{"formula": "Tl3LaIn6Sn6Te18", "sg": "#155", "xc": "r2SCAN+rVV10", "shear modulus [GPa]": 6, "Young's modulus [GPa]": 16}